{"compound": "Si2H6(ads) on Mo(110) with an initial acetylacetonate coverage of 2.3 per nm²", "system": "1.75 nm² cell, acac: acetylacetonate", "method": "rev-vdW-DF2", "remark": "this method missed its lab check on clean surfaces; it may split as it lands; the layer has a lower arrangement that the search missed", "Ead (negative = bound) [eV]": -1.63}
{"compound": "Al(N(CH3)2)Br2 adsorbed at the Al termination of D0₂₃ ZrAl3(110)", "method": "r2SCAN+rVV10//rev-vdW-DF2", "remark": "the same calculation in rev-vdW-DF2 missed its lab check", "Ead (negative = bound) [eV]": -2.90, "formation energy with Al(s), HBr(g), CH4(g), NH3(g) and H2(g) as reference species [eV]": -3.28}
{"compound": "adsorbed RuCl4 on the aluminum-terminated (100) surface of RuAl already bearing 2.8 CH3CH(CH2)CH3 per square nanometer", "system": "1.07 nm² cell", "method": "RPBE//rev-vdW-DF2", "remark": "the same calculation in rev-vdW-DF2 missed its lab check on clean surfaces; the layer rearranges into a higher form than its reference, and a lower one may exist", "Ead (negative = bound) [eV]": -3.24, "change in adsorbate binding energy from the clean surface (positive = weakened, negative = strengthened) [eV]": 2.26}
{"compound": "SiH2(NHtBu)2 adsorbed on bare bixbyite Y2O3(111)", "system": "coverage 0.52 per nm², intact", "method": "ωB97M-V//r2SCAN+rVV10", "remark": "not checked against measurements", "energy of adsorption, negative when adsorption is favorable [eV]": -2.44}
{"compound": "N2 on (111)-oriented iridium with a preadsorbed MeCp density of 1.9 × 10¹⁴ cm⁻²", "system": "1.61 nm² cell", "method": "r2SCAN+rVV10//rev-vdW-DF2", "remark": "the same calculation in rev-vdW-DF2 missed its lab check on clean surfaces", "Ead (negative = bound) [eV]": -0.70}
{"compound": "HCHO on the (101) face of Al/Cu-terminated θ-CuAl2", "method": "RPBE//rev-vdW-DF2", "remark": "the same calculation in rev-vdW-DF2 missed its lab check", "Ead (negative = bound) [eV]": -0.92, "energy of formation from CH4(g), H2O(g) and H2(g) [eV]": 1.45}
{"compound": "SiH3CH3 adsorbed on Si-terminated tetragonal MoSi2(112) precovered with 1.8 C6H6 per nm²", "system": "1.65 nm² cell", "method": "optB88-vdW//rev-vdW-DF2", "remark": "the same calculation in rev-vdW-DF2 missed its lab check on clean surfaces", "Ead (negative = bound) [eV]": -0.52}
{"compound": "HCN adsorbed on Si-terminated NbSi2(10-12) precovered with 3.9 Cl per nm²", "system": "1.53 nm² cell", "method": "RPBE//rev-vdW-DF2", "remark": "the same calculation in rev-vdW-DF2 missed its lab check on clean surfaces", "Ead (negative = bound) [eV]": -1.49, "change in adsorbate binding energy from the clean surface (positive = weakened, negative = strengthened) [eV]": -0.13}
{"compound": "WF6 adsorbed on α-cristobalite SiO2(101) with 4.9 Cl per nm²", "system": "coverage 0.61 per nm², intact", "method": "HSE06-D3//r2SCAN+rVV10", "remark": "not checked against measurements", "energy of adsorption, negative when adsorption is favorable [eV]": -0.35}
{"compound": "SiH2(NHtBu)2 adsorbed on bare Cu2O(111)", "system": "coverage 0.81 per nm², intact", "method": "rev-vdW-DF2//r2SCAN+rVV10", "remark": "not checked against measurements; at best metastable, as a reacted form is lower in r2SCAN+rVV10", "energy of adsorption, negative when adsorption is favorable [eV]": -1.68}
{"compound": "CO adsorbed on bare Ge(111), with adatoms and rest atoms (2×2)", "system": "coverage 0.60 per nm², intact", "method": "r2SCAN+rVV10", "remark": "this method missed its lab check; at best metastable, as a reacted form is lower in r2SCAN+rVV10", "energy of adsorption, negative when adsorption is favorable [eV]": -0.18}
{"compound": "Si2H6 adsorbed on Si-terminated PtSi(011) (axes b < a < c) precovered with 3.8 CH3 per nm²", "system": "1.58 nm² cell", "method": "rev-vdW-DF2", "remark": "this method missed its lab check on clean surfaces", "Ead (negative = bound) [eV]": -0.44, "change in adsorbate binding energy from the clean surface (positive = weakened, negative = strengthened) [eV]": -0.09}
{"compound": "C2H6 adsorbed on η2-CuAl(001) terminated by Al and Cu (axes b < c < a)", "method": "r2SCAN+rVV10//rev-vdW-DF2", "remark": "the same calculation in rev-vdW-DF2 missed its lab check", "Ead (negative = bound) [eV]": -0.24, "formation energy relative to CH4(g) and H2(g) [eV]": 0.56}
{"compound": "Zr(NEtMe)4 adsorbed on bare wurtzite ZnO(10-10)", "system": "coverage 0.54 per nm², intact", "method": "HSE06-D3//r2SCAN+rVV10", "remark": "not checked against measurements", "energy of adsorption, negative when adsorption is favorable [eV]": -3.98}
{"compound": "HCOOH adsorbed on bare GaAs(110)", "system": "coverage 0.74 per nm², intact", "method": "r2SCAN+rVV10", "remark": "this method missed its lab check", "energy of adsorption, negative when adsorption is favorable [eV]": -0.92}
{"compound": "SiCl4 on ZrSi2(021) (axes c < a < b), Si termination", "method": "RPBE//rev-vdW-DF2", "remark": "the same calculation in rev-vdW-DF2 missed its lab check", "Ead (negative = bound) [eV]": 0.21, "energy of formation from HCl(g), SiH4(g) and H2(g) [eV]": -2.54}
{"compound": "adsorbed TiI4 on the aluminum-terminated (110) surface of Al3Ti already bearing 3.6 CH3CH(CH2)CH3 per square nanometer", "system": "1.4 nm² cell", "method": "r2SCAN+rVV10//rev-vdW-DF2", "remark": "the same calculation in rev-vdW-DF2 missed its lab check on clean surfaces; it may split as it lands", "Ead (negative = bound) [eV]": -0.81}
{"compound": "AlH2(dmap) adsorbed on Ni(111)", "system": "dmap: 1-dimethylamino-2-propoxide", "method": "optB88-vdW//rev-vdW-DF2", "remark": "the same calculation in rev-vdW-DF2 missed its lab check; some starts fell apart, so it may be short-lived", "Ead (negative = bound) [eV]": -2.37, "formation energy with Al(s), CH4(g), H2O(g), NH3(g) and H2(g) as reference species [eV]": 1.08}
{"compound": "Zr(NMe2)4 adsorbed on bare MgO(100)", "system": "coverage 0.71 per nm², intact", "method": "HSE06-D3//r2SCAN+rVV10", "remark": "not checked against measurements", "energy of adsorption, negative when adsorption is favorable [eV]": -2.40}
{"compound": "Rh(CH2CHCH2)(CO)2 adsorbed on Si-terminated MnP-type RhSi(011) (axes b < a < c) precovered with 7.6 CH3 per nm²", "system": "1.58 nm² cell", "method": "optB88-vdW//rev-vdW-DF2", "remark": "the same calculation in rev-vdW-DF2 missed its lab check on clean surfaces; the layer rearranges into a higher form than its reference, and a lower one may exist; the search may have missed a lower arrangement of the layer", "Ead (negative = bound) [eV]": -0.52, "change in adsorbate binding energy from the clean surface (positive = weakened, negative = strengthened) [eV]": 2.22}
{"compound": "adsorbed Si2Cl6 on the silicon-terminated (10-12) surface of TaSi2 already bearing 6.5 CH3 per square nanometer", "system": "1.53 nm² cell", "method": "rev-vdW-DF2", "remark": "this method missed its lab check on clean surfaces; the surface itself rearranges", "Ead (negative = bound) [eV]": -0.47, "change in adsorbate binding energy from the clean surface (positive = weakened, negative = strengthened) [eV]": 0.05}
{"compound": "bromine adatom on Si-terminated Mo3Si(110) bearing 14.8 preadsorbed Si atoms per square nanometre", "system": "1.35 nm² cell", "method": "RPBE//rev-vdW-DF2", "remark": "the same calculation in rev-vdW-DF2 missed its lab check on clean surfaces; the surface itself rearranges; the layer has a lower arrangement that the search missed", "Ead (negative = bound) [eV]": -2.57, "change in adsorbate binding energy from the clean surface (positive = weakened, negative = strengthened) [eV]": -0.13}
{"compound": "trifluoroacetylacetone (enol) adsorbed on bare monoclinic ZrO2(-111)", "system": "coverage 0.75 per nm², intact", "method": "ωB97M-V//r2SCAN+rVV10", "remark": "not checked against measurements; at best metastable, as a reacted form is lower in r2SCAN+rVV10", "energy of adsorption, negative when adsorption is favorable [eV]": -2.59}
{"compound": "Si3H8 adsorbed on the Si-terminated (111) face of C54-type TiSi2 after preadsorption of 5.9 I atoms per nm²", "system": "1.36 nm² cell", "method": "optB88-vdW//rev-vdW-DF2", "remark": "the same calculation in rev-vdW-DF2 missed its lab check on clean surfaces; it may split as it lands; the layer has a lower arrangement that the search missed", "Ead (negative = bound) [eV]": -0.65}
{"compound": "adsorbed SiH3CH3 on the silicon-terminated (111) surface of CoSi2 already bearing 6.3 CH2CHCH2 per square nanometer", "system": "1.12 nm² cell", "method": "optB88-vdW//rev-vdW-DF2", "remark": "the same calculation in rev-vdW-DF2 missed its lab check on clean surfaces; the surface itself rearranges; the search may have missed a lower arrangement of the layer", "Ead (negative = bound) [eV]": -0.46, "change in adsorbate binding energy from the clean surface (positive = weakened, negative = strengthened) [eV]": -0.11}
{"compound": "Al(CH3)3(ads) on Ru(0001) with an initial acetylacetonate coverage of 2.5 per nm²", "system": "1.59 nm² cell, acac: acetylacetonate", "method": "RPBE//rev-vdW-DF2", "remark": "the same calculation in rev-vdW-DF2 missed its lab check on clean surfaces; an adsorbed state may be short-lived", "Ead (negative = bound) [eV]": -0.23}
{"compound": "pyridine adsorbed on bare anatase TiO2(001)", "system": "coverage 0.78 per nm², intact", "method": "rev-vdW-DF2//r2SCAN+rVV10", "remark": "the real surface's reconstruction is left out; the surface is metastable, as it has a lower form; a bond of the surface opens", "energy of adsorption, negative when adsorption is favorable [eV]": -1.39}
{"compound": "HBr adsorbed on amorphous Si3N4 with 4.3 F and 4.3 NH per nm²", "system": "coverage 0.86 per nm², intact", "method": "ωB97M-V//r2SCAN+rVV10", "remark": "not checked against measurements; one small patch, and a learned potential made the glass; the surface is metastable, as it has a lower form; at best metastable, as a reacted form is lower in r2SCAN+rVV10", "energy of adsorption, negative when adsorption is favorable [eV]": -0.32}
{"compound": "WCl5 on Si(100)-(2×1) where every dimer carries one NH2 on one atom and one H on the other, the NH2 always on the same side of the row", "system": "coverage 0.85 per nm², intact", "method": "RPBE-D3//r2SCAN+rVV10", "remark": "not checked against measurements; the gap nearly closes, so it's sensitive to the cell and method", "energy of adsorption, negative when adsorption is favorable [eV]": -1.61}
{"compound": "octafluorocyclobutane adsorbed on fluorinated bixbyite In2O3(111), with 3.4 bridging F per nm²", "system": "coverage 0.56 per nm², intact", "method": "rev-vdW-DF2//r2SCAN+rVV10", "remark": "not checked against measurements", "energy of adsorption, negative when adsorption is favorable [eV]": -0.35}
{"compound": "WOCl4 on tetragonal WSi2(112), Si-terminated, precovered with N(CH3)2 (3.2 nm⁻²)", "system": "1.24 nm² cell", "method": "optB88-vdW//rev-vdW-DF2", "remark": "the same calculation in rev-vdW-DF2 missed its lab check on clean surfaces", "Ead (negative = bound) [eV]": -2.38}
{"compound": "SiCl4 on the Si-terminated IrSi(011) surface (axes b < a < c) with a precoverage of 19.1 Ir per nm²", "system": "1.57 nm² cell", "method": "rev-vdW-DF2", "remark": "this method missed its lab check on clean surfaces; the surface itself rearranges", "Ead (negative = bound) [eV]": -0.65}